Computed values

At the r2SCAN meta-GGA level, an interstitial Ta atom in Si-I (remark: this charge state isn't settled) shows a shortest Ta–Si bond length, q = +1 of 2.42 Å.
According to HSE06 hybrid DFT, a Si dangling bond (backed by three Si, a centre of the Pb family) near the interface of structural model 2 of the Si(111)/SiO2 interface (Si side, 1.1 Å from interface 2, Fermi level at the top of the Si valence band, w.r.t. H2 molecules) (remark: one site in one model; not checked against measurements) has a formation energy of the charge state +1 defect from the hydrogen-passivated site of 1.04 eV, a formation energy of the charge state 0 defect from the hydrogen-passivated site of 1.18 eV and a formation energy of the charge state -1 defect from the hydrogen-passivated site of 2.17 eV.
According to r2SCAN meta-GGA, the 180° domain wall on the (100) plane in tetragonal PbTiO3 (out-of-plane-polarized, biaxial in-plane strain ε_∥ = -2%) (remark: the same calculation in r2SCAN+rVV10 missed its lab check) has a DW width 2ξ from tanh fit of 2.1 Å.
At the scalar-relativistic Hartree-Fock level, an isolated pair of neutral Cd and Cs atoms (lowest electronic state found, relative to the separate atoms) (remark: not checked against measurements) shows a potential energy of interaction with the atoms 3.75 Å apart of 0.225 eV.
According to optB88-vdW//r2SCAN+rVV10, the reaction [C2H3O2]* + HfI4 → I* + [C2H3O2]HfI3 at a full inhibitor layer of acetic acid (bound by AcOH + OH* → C2H3O2* + H2O; 3.4 per nm²), less one molecule per cell, on a-SiO2 (4.1 OH/nm²) (supercell area of 1.45 nm²) (remark: not checked against measurements; one patch of a glass that a learned potential made; the slab has a lower form) has an energy of the transition state with respect to the separated reactants of 0.26 eV, a ΔE‡ (from the adsorbed state) of 1.63 eV and a ΔE, separated reactants → separated products of 0.31 eV.
At the HSE06+rVV10 on r2SCAN+rVV10 geometries level, one Al atom adsorbed on 4% biaxially tensile-strained free-standing pristine monolayer 1H-WSe2 (landing site, 81 atoms in the sheet supercell) (remark: the spin state depends on the k-mesh) shows a HOMO level, with the atom-side vacuum level as zero of -4.32 eV and a LUMO energy relative to the vacuum level on the atom's side of -4.04 eV.
According to RPBE//rev-vdW-DF2, CHCHCHCHCHCO/Rh(111) (remark: the same calculation in rev-vdW-DF2 missed its lab check) has a formation energy referenced to gas-phase CH4, H2O and H2 of 7.97 eV.
At the RPBE//rev-vdW-DF2 level, Br-adatom-covered ε-TaN(10-11) (N-terminated) (A = 1.12 nm²) (remark: not checked against measurements) shows an E_form per adsorbate (mean, 7.1 nm⁻², Br2(g) reference) of -1.82 eV and an E_form per adsorbate (mean, 8.0 nm⁻², Br2(g) reference) of -1.55 eV.
At the B2GP-PLYP-D3(BJ)//ωB97X-D3(BJ) level, the gas-phase dissociative electron attachment e⁻ + SiS2 → SiS⁻ + S (remark: not checked against measurements) shows a thermochemical threshold at 0 K of 2.93 eV.
According to TASK on r2SCAN+rVV10 geometries, the TaC/o-Hf0.5Zr0.5O2/TaC stack in short circuit ((001)-oriented Pca2_1 film, Ta-terminated (111) electrodes) (NaCl-type TaC strained onto a cation-ordered film of 8 cation planes, sharp-interface monodomain model, polarization relative to the cubic CaF₂-type structure) (remark: the same calculation in HSE06 missed its lab check) has an electron injection barrier at the electrode from which the polarization points away of 1.37 eV, an n-type SBH (polarization into the interface) of 1.99 eV, a hole barrier Φ_h at the interface with negative bound polarization charge of 3.99 eV and a depth of the valence-band maximum below the electrode Fermi level (P toward the interface) of 3.37 eV.
According to ωB97M-V/SMD//B3LYP-D4, the second transition state in the aqueous cleavage of the Si-Si bond of SiHF2-SiH3 (a cluster model of silicon) by HF (3 further explicit waters, etchant at 1 mol/L, associative path; at this point: Si-Si breaks and H transfer) has a Wiberg bond index (WBI) for the Si-Si bond to the departing group of 0.27, an IAO partial charge of the central Si of 1.75 e and an IAO charge on the leaving Si of -0.17 e.
According to CCSD(T)//ωB97X-D3(BJ), gas-phase HI activation by Rh(CH2CHCH2)(CO)2 through oxidative addition to yield RhH(CH2CHCH2)I(CO)2 (remark: the same calculation in ωB97M-V missed its lab check on activation energies; part of the path wasn't followed, so the barrier may be higher; its basis overbinds saddles with such heavy atoms, so the barrier is probably too low) has a ΔH‡ (298 K, singlet path, vs. separated reactants) of -14.3 kJ mol⁻¹.
At the LAK on r2SCAN geometries level, an O atom (bonded to 3 In and 1 Ga at 2.11 to 2.28 Å) in amorphous indium gallium oxide with an atomic In:Ga ratio of 1:1 (sample 4, generated by quenching, no defect introduced) (remark: such values missed their lab check; a learned potential made the glass) shows a ¹⁷O quadrupolar coupling constant C_Q of -2.35 MHz.
According to r2SCAN+rVV10, propane adsorbed on bare Cu(111) (intact molecule, surface coverage 1.14 nm^-2) has a closest bonding distance of adsorbate H to surface Cu of 2.23 Å and a maximum adsorption-induced C–H bond length change of 0.014 Å.
According to scalar-relativistic LDA, a pair of neutral Cd and La atoms in vacuum (head-on impact, CM-frame energies, lowest electronic state obtained) (remark: not checked against measurements) has a r_min(E = 1000 eV) of 0.729 Å and a r_min(E = 3000 eV) of 0.528 Å.
At the PBEsol + Boltzmann transport with a constant mean free path level, In5Hf2 (P4/mbm, tetragonal) (structure optimized with r2SCAN) (remark: the same calculation in r2SCAN missed its lab check; so anisotropic that a polycrystal's value can lie far from the mean) shows a low-field Hall coefficient R_0 for H ∥ a at T = 295 K of 10.1 ×10⁻¹⁰ m³/C, a low-field ordinary R_H (295 K, H ∥ c) of 2.25 ×10⁻¹⁰ m³/C and a direction-averaged ordinary low-field Hall coefficient R_H at 295 K (negative for electrons) of 7.47 ×10⁻¹⁰ m³/C.